OH-terminated α-cristobalite SiO$_{2}$(101) with 4.9 single Si-OH groups per nm², band of the bend of OH bonded to Si (the highest in wavenumber of 6 such; one mode per cell) at the reacting site before the step Si-O-H* + HfCl4 → Si-O-HfCl3* + HCl (earlier: SiCl4 binds at O-H and loses Cl as HCl, then H2O replaces the grafted group's Cl with OH, releasing HCl (three times)), simulation cell of 1.6 nm² by DFT-PBEsol (remark: not checked against measurements; rough, from few k-points) -> sum of the two in-plane components of the infrared intensity per cell 110 km/mol